Computed values

Q: What does r2SCAN give for TlBi (P2$_{1}$/m)?
A: The resistivity at 300 K is 73 μΩ cm.

Experimentally, HfS2 (P-3m1) has a band gap of 1.96 eV (indirect).
Q: What does GW (G0W0 from r2SCAN) give for 1T-HfS2 (P-3m1) (start: r²SCAN)?
A: The calculated band gap is 1.9 eV.

Task: estimate the r2SCAN result for a (001)-oriented surface of Ca$_{3}$Ag$_{4}$I$_{10}$ (P$\bar{1}$).
Answer: surface energy 0.0 J/m2

Q: What does r2SCAN give for NdPdSn (P$\bar{6}$2m)?
A: The Fermi velocity is 4.14 10⁵ m/s.

Q: What does r2SCAN give for a (021)-oriented surface of Hf$_{2}$Zr$_{2}$Os$_{2}$PdPtSb$_{4}$ (C2) (remark: may be polar)?
A: The surface energy is 1.7 J/m2.

Task: estimate the r2SCAN result for a (10$\bar{1}$)-oriented surface of Ca$_{3}$MgNi$_{8}$O$_{16}$ (Pm).
Answer: surface energy 1.4 J/m2

Q: What does HSE06 give for SnGe5O12 (P-31m)?
A: The calculated band gap with spin-orbit coupling is 3.32 eV.

Task: estimate the r2SCAN result for BeB$_{2}$C$_{2}$ (Pbcn).
Answer: density 2.17 g/cm³, energy above competing phases 114 meV/atom and cohesive energy 6.33 eV/atom